LDA gives the magnesium cadmium nickel oxide Mg4CdNiO6 [P2/m, No. 10] a maximum site-projected spin moment of 1.510 μ_B.